Simulation summary

compound  case  functional  N-H distance (breaking bond) [Å]  Mayer bond order of the breaking N–H bond  r_Ir–N (forming bond) [Å]  Ir–N Mayer bond order (forming bond)  r_Ir–H (forming bond) [Å]  Ir–H Mayer bond order (forming bond)
the transition state of the gas-phase oxidative addition Ir(EtCp)(CO) + NH3 → IrH(EtCp)(NH2)(CO)  singlet path  ωB97X-D3(BJ)  1.40  0.29  2.13  0.66  1.63  0.65